Computed values

We ran PBEsol on the point defect Nb_Sc in ScCuIn (P63/mmc) (1 in 12) and found that its energy of substitution is 1.18 eV.
When the point defect F_O (site 2 of 2) in NaHgPO4 (Cmcm) (1 in 16) is calculated with HSE06 (remark: doubtful: it includes the strain energy of another functional's geometry), the energy of substitution is 0.39 eV.
We ran PBEsol on the point defect Zn_Au (site 2 of 2) in Sc5ZrAu4 (P4/mmm) (1 in 16) and found that its energy of substitution is 0.83 eV.
When the point defect Os_Co in Ca2CoNiN2 (Pmmm) (1 in 4) is calculated with r2SCAN (remark: doubtful: the cells may be in different spin or electronic states, so their differences needn't come from the stated change), the energy of substitution is -0.03 eV.
When the point defect I_Te in HfTeH2 (R3m) (1 in 16) is calculated with r2SCAN+rVV10 (remark: doubtful), the energy of substitution is 0.71 eV.
We ran r2SCAN on the point defect Cu_Rh in BaRhPt2Ga4 (R-3m) (1 in 4) and found that its energy of substitution is 1.03 eV.
We ran r2SCAN on the point defect Hf_Ta (10-fold site) in Ta2Ni3 (P4/nmm) (1 in 16) and found that its energy of substitution is -0.37 eV.
We ran SOGGA on Hf substituting for Ti in YTi2Co3 (P4/mmm) (1 in 8) (remark: doubtful: it includes the strain energy of another functional's geometry) and found that its energy of substitution is 0.94 eV.
When the point defect Sn_Al (site 1 of 3) in Y2IrPt3Al4 (P-4m2) (1 in 16) is calculated with HSE06, the energy of substitution is 0.78 eV.
When the point defect Mo_Ru in Ru2IrCuAl2 (P4/mmm) (1 in 8) is calculated with r2SCAN (remark: doubtful), the energy of substitution is 0.38 eV.
We ran HSE06 on the point defect Pb_Si in ThSi2-type yttrium disilicide (1 in 20) (remark: doubtful: it includes the strain energy of another functional's geometry) and found that its energy of substitution is 1.47 eV.
When Re substituting for W (next to 8 W) in W3Mo (Fm-3m) (1 in 24) is calculated with PBEsol, the energy of substitution is 0.09 eV.
When the point defect Hf_V in V6WSi (Pm-3) (1 in 24) is calculated with r2SCAN+SOC, the energy of substitution is 1.00 eV.
We ran r2SCAN+SOC on the point defect Ga_Ge in La2Ir4GeAs3 (P-4m2) (1 in 4) and found that its energy of substitution is 0.00 eV.
We ran PET-OMat-S (machine-learned potential) on Bi substituting for Te in USbTe (P4/nmm) (1 in 8) and found that its energy of substitution is 1.38 eV.
When the point defect Co_Ni in epsilon-nickel nitride (1 in 18) is calculated with PBEsol, the energy of substitution is 0.10 eV.
We ran r2SCAN+SOC on the point defect Bi_Si in La4SiAs2Se (P2/m) (1 in 4) (remark: doubtful: it includes the strain energy of another functional's geometry) and found that its energy of substitution is -1.15 eV.
We ran PET-OMat-S+D3(BJ) (machine-learned potential) on the point defect Au_Se in β-indium monoselenide (1 in 16) and found that its energy of substitution is 2.00 eV.
We ran r2SCAN on the point defect Cl_C in Zr2C (dizirconium carbide) (C2/m) (1 in 12) and found that its energy of substitution is 1.01 eV.
When Sn substituting for Si in Be2Si2P3As (C2) (1 in 16) is calculated with PBEsol, the energy of substitution is 0.74 eV.
When the point defect Pb_Ti (3-fold site) in epsilon-titanium monoxide (1 in 18) is calculated with r2SCAN, the energy of substitution is 5.03 eV.
When the point defect Bi_Sn (site 1 of 2) in SnGe4 (Cm) (1 in 6) is calculated with r2SCAN+D3(BJ) (remark: doubtful: it includes the strain energy of another functional's geometry), the energy of substitution is 1.12 eV.
When the point defect Sb_Si (site 2 of 3) in Ca2Pt3PdSi4 (C222) (1 in 12) is calculated with OFR2 (remark: doubtful: it includes the strain energy of another functional's geometry), the energy of substitution is 1.09 eV.
When the point defect Ni_Si in Ba3SiO5 (tribarium silicate) (I4/mcm) (1 in 4) is calculated with PBEsol, the energy of substitution is 8.41 eV.
We ran r2SCAN+D3(BJ)-ATM on Au substituting for Zn (4-fold site) in Zn2VO4 (Imma) (1 in 8) and found that its energy of substitution is 4.30 eV.
When the point defect Sb_Sn in Sc6AlSn (P4/mmm) (1 in 4) is calculated with PBEsol, the energy of substitution is -0.19 eV.
When Te substituting for As (site 4 of 4) in Ga5Al2As4Sb3 (Cm) (1 in 12) is calculated with r2SCAN (remark: doubtful), the energy of substitution is 0.81 eV.
When the point defect Sn_Ga (next to 1 As and 3 P) in InGa3P3As (Amm2) (1 in 12) is calculated with r2SCAN+rVV10 (remark: doubtful), the energy of substitution is 1.77 eV.
We ran HSE06 on the point defect Na_Zr (8-fold site) in ZrNiCuAl (P-6m2) (1 in 8) (remark: doubtful: it includes the strain energy of another functional's geometry) and found that its energy of substitution is 2.51 eV.
When the point defect Cd_Ag in PtPd9Ag2 (P4/mmm) (1 in 4) is calculated with SevenNet-l3i5 (machine-learned potential), the energy of substitution is -1.03 eV.
When Co substituting for Ir in Sc6IrTe2 (P31m) (1 in 6) is calculated with r2SCAN, the energy of substitution is 1.95 eV.
When the point defect Cl_S in Pb2SSe (P4mm) (1 in 8) is calculated with MS-PBEl (remark: doubtful: it includes the strain energy of another functional's geometry), the energy of substitution is -0.46 eV.